First-principles data

Measurements on the (110) surface of InP (F-43m) find a surface energy of 0.86 J/m² (single crystal, (110) face, indentation bend fracture). DFT (PBE) predicts that indium(III) phosphide (110) (4.2 Å film) has a γ_surf of 0.47 J m⁻². MACE-MPA-0 (machine-learned potential) gives the (100) surface of Hf2N2O [C2/m] (17.8 Å film) a γ_surf of 1.55 J m⁻². optB88-vdW gives NbRh (110) [#123] (6.0 Å film) (remark: doubtful: it includes the strain energy of another functional's geometry) a γ_surf of 2.55 J m⁻². DFT (PBEsol) predicts that copper(II) oxide (10-10) [#186] (5.3 Å film) has a γ_surf of 0.47 J m⁻². SevenNet-l3i5 (machine-learned potential) gives lanthanum copper oxytelluride (100) [#129] (10.3 Å film) a γ_surf of 0.55 J m⁻². In the lab, Cu (Fm-3m) shows a mean surface energy of 1.65 J/m² (solid-vapour). r²SCAN+D3(BJ) gives copper (111) (4.2 Å film) (remark: doubtful: it includes the strain energy of another functional's geometry) a γ_surf of 1.95 J m⁻². PET-OMAD-S (machine-learned potential) gives the (11-20) surface of ScInN2 [P3m1] (5.3 Å film) a γ_surf of 1.55 J m⁻². PET-OMat-S (machine-learned potential) gives PdNiGe2 (100) [#31] (5.3 Å film) a γ_surf of 1.04 J m⁻². AM05 gives HfTiSi4 (110) [#22] (8.5 Å film) (remark: doubtful: it includes the strain energy of another functional's geometry) a γ_surf of 2.49 J m⁻². DFT-LDA predicts that MoPt2-type VPt2 (010) [#71] (7.6 Å film) (remark: doubtful: it includes the strain energy of another functional's geometry) has a γ_surf of 3.19 J m⁻². DFT (PBEsol) predicts that MnP-type palladium monosilicide (010) [#62] (3.5 Å film) has a γ_surf of 1.56 J m⁻². MEAM (force field) predicts that the (111) surface of L12 PtFe3 [Pm-3m] (4.3 Å film) has a γ_surf of 2.31 J m⁻². PET-MAD-S 1.6 (machine-learned potential) predicts that iridium ditelluride (001) [#205] (9.8 Å film) has a γ_surf of 0.32 J m⁻². EAM (force field) gives the (100) surface of theta-Al2Cu [I4/mcm] (6.0 Å film) a γ_surf of 1.28 J m⁻². PET-OMat-S (machine-learned potential) predicts that GaAl3AsSb3 (11-20) [#160] (8.6 Å film) has a γ_surf of 0.51 J m⁻². PET-OMat-S (machine-learned potential) gives the (11-20) surface of Fe2TeSe [R-3m] (7.3 Å film) a γ_surf of 0.12 J m⁻². optB88-vdW gives dicobalt boride (101) [#140] (6.4 Å film) (remark: doubtful: it includes the strain energy of another functional's geometry) a γ_surf of 2.92 J m⁻². DFT (PBE) gives ZrGeSi (010) [#43] (6.8 Å film) a γ_surf of 1.58 J m⁻². DFT (PBE) predicts that cubic aluminium phosphide (110) (3.9 Å film) has a γ_surf of 0.71 J m⁻². DFT (PBEsol) predicts that HfNiGeSi (100) [#31] (7.8 Å film) has a γ_surf of 1.43 J m⁻². Measurements on ZrO2 (tetragonal, P42/nmc) find a mean surface energy of 0.9 J/m² (powder, nanostructure, surface enthalpy, nanocrystalline, area from XRD crystallite size, oxide melt solution calorimetry). DFT (PBE) predicts that t-zirconium dioxide (101) (5.9 Å film) (remark: doubtful: it includes the strain energy of another functional's geometry) has a γ_surf of 0.88 J m⁻². In the lab, SiO2 (quartz, P3121) shows a surface energy of 1.03 J/m² (single crystal, (10-10) face, fracture surface energy, may include dissipation, double cantilever beam cleavage). MACE-MPA-0 (machine-learned potential) gives silicon dioxide (10-10) [#155] (4.6 Å film) a γ_surf of 1.06 J m⁻². DFT (PBE) gives zinc-blende mercuric telluride (110) (9.2 Å film) (remark: doubtful: it includes the strain energy of another functional's geometry) a γ_surf of 0.10 J m⁻². DFT (PBE) predicts that MnFe (110) [#123] (6.9 Å film) (remark: doubtful: it includes the strain energy of another functional's geometry) has a γ_surf of 3.40 J m⁻². DFT (PBE) predicts that In3Al2As2Sb3 (100) [#44] (6.7 Å film) has a γ_surf of 0.47 J m⁻². PET-OMat-S (machine-learned potential) predicts that the (10-10) surface of Mg2CdO3 [P-3m1] (8.1 Å film) has a γ_surf of 2.16 J m⁻². DFT (r2SCAN) gives the (010) surface of ScZrGa2Ge2 [Amm2] (9.7 Å film) a γ_surf of 1.25 J m⁻². DFT (PBE) predicts that HfZrNi2Sn2 (11-20) [#160] (8.7 Å film) has a γ_surf of 1.85 J m⁻². DFT (r2SCAN) predicts that MgSnO2 (010) [#11] (7.0 Å film) (remark: doubtful: it includes the strain energy of another functional's geometry) has a γ_surf of 0.86 J m⁻². SevenNet-0 (machine-learned potential) gives beta-manganese dioxide (100) (8.9 Å film) (remark: not the ground state) a γ_surf of 0.96 J m⁻². rVV10 gives LiFe2ZnAs2 (110) [#51] (3.8 Å film) (remark: doubtful: it includes the strain energy of another functional's geometry) a γ_surf of 1.17 J m⁻². DFT (PBEsol) gives the (11-20) surface of CoNiCu [P3m1] (3.7 Å film) a γ_surf of 2.46 J m⁻².